{"formula": "amorphous InGaZnO4 (cooled at 270 K/ps)", "case": "O atom (bonded to 1 In and 3 Zn; 3.08 Å from the defect) at an O vacancy holding one H (charge +1; as H on metal; the missing O was bonded to 1 In and 2 Ga; nearest metals Ga at 1.8 Å, Ga at 2.0 Å, In at 2.5 Å, In at 3.2 Å and Zn at 3.2 Å)", "xc": "DFT-r2SCAN", "remark": "not checked against measurements; a learned potential made the glass; includes a lasting rearrangement of the glass; without the cell's charged background, about 0.2 eV higher per unit of positive charge; with the core hole its sign may differ", "O 1s binding energy shift in the initial-state approximation, relative to the O mean in the pristine film [eV]": 0.28, "initial-state O 1s core-level binding energy shift relative to the same atom in the defect-free structure [eV]": 0.47}